Calculated properties

formula, symmetry, system, method, mean NN distance [Å], film thickness measured between the outermost atomic centers [Å], minimum interatomic distance [Å]
ordered Hf0.2Zr0.4Ti0.4N, "I4/mmm, No. 139", "(110) face, film thickness 4.5 Å", DFT (PBE), 2.139, 2.306, 2.092
beta-Cu2P2O7, C2/m, "(110) surface, 5.2 Å film", DFT (PBE), 1.616, 3.948, 1.542